Computed values

With GGA-PBE, we obtain for rock-salt sodium fluoride (space group Fm-3m, No. 225) a K_0 of 46 GPa. In experiments on it, the bulk modulus is 46.5 GPa (ultrasonic).

Calculations on IrPd (space group P4/mmm, No. 123) with PET-OMAD-S (machine-learned potential) yield a K_0 of 277 GPa.

With PET-OMAD-S (machine-learned potential), we obtain for AlBPSb (space group P3m1, No. 156) a K_0 of 87 GPa.

Calculations on AlBN2 (space group P3m1, No. 156) (-2.4% biaxial strain in the (10-10) plane) with GGA-PBEsol yield a K_0 of 268 GPa.

Calculations on cubic cadmium monosulfide (space group F-43m, No. 216) (-1.5% biaxial strain in the (111) plane) with GGA-PBEsol yield a K_0 of 66 GPa. Experimentally, unstrained CdS (P63mc) has a bulk modulus of 59 GPa.

Calculations on MgZnO2 (space group R-3m) (+1.6% uniaxial strain along [1-100]) with GGA-PBEsol yield a K_0 of 166 GPa.

Calculations on aluminium nitride (+1% biaxial strain in the (0001) plane) with GGA-PBEsol yield a K_0 of 190 GPa. In the lab, unstrained AlN (wurtzite, P63mc) shows a bulk modulus of 220 GPa.

Calculations on AlAg (space group P4/mmm, No. 123) with GGA-PBEsol yield a K_0 of 104 GPa.